compound & space group & case & functional & remark & result \\
\hline
4H-SiC & P63mc & Mg on Si's site next to Ti on Si's site, on the quasi-cubic site of Si and the quasi-cubic site of Si, net spin 2 μB at charge 0 and 1 μB at charge -1 & r2SCAN & the spin is unsure; such energies were too low in their lab check & vertical optical emission energy, conduction band to defect, charge 0 before capture 1.99 eV; E$_{opt}$ (vertical), electron photoionization to the conduction band from charge -1 2.44 eV; photon energy of vertical emission on hole capture at charge -1, if radiative 0.16 eV; vertical optical ionization energy, hole to the valence band, initial charge state 0 0.62 eV \\
β-Ga2O3 & C2/m & Zr on Ga's site next to a vacancy of Ga, on the Ga site with 4 O neighbours at a mean 1.84 Å and the Ga site with 6 O neighbours at a mean 2.00 Å, net spin 1 μB at charge -1 and 0 μB at charge -2, in a metastable form at charge -1 and -2 & HSE06 & one charge is never the lowest (negative U); the host also self-traps holes; such energies were too low in their lab check & photon energy of vertical emission on hole capture at charge -2, if radiative 0.87 eV; vertical optical ionization energy, hole to the valence band, initial charge state -1 3.39 eV \\